First-principles data

Calculations on CGeSiSn in P3m1, no. 156 with PBE+rVV10L yield a calculated Eg of 0.00 eV.

With DFT-PBE, we obtain for C₅GePbSi₄Sn in Cm, no. 8 (remark: doubtful: it includes the strain energy of another functional's geometry) a ΔE_mix vs. Cm Sn₂Si₄C₅Ge and Cm Pb₂Si₄C₅Ge of 7.133 meV atom⁻¹.